According to r2SCAN, the 12 O atoms (those within 4 Å of the defect) at an O vacancy holding one H (charge -1; as H on metal; the missing O was bonded to 2 Ga and 1 Zn; nearest metals Ga at 1.9 Å, Zn at 2.1 Å, Ga at 2.7 Å, Ga at 3.1 Å and Zn at 3.4 Å) in amorphous InGaZnO$_{4}$ (remark: not checked against measurements; a learned potential made the glass; it may ionize in a larger cell; metals trap two of the electrons, and in HSE06 such forms are almost never as stable as charge +1; without the cell's charged background, about 0.2 eV higher per unit of positive charge) has an average defect-induced change in the initial-state O 1s binding energy of the same atoms of -0.09 eV.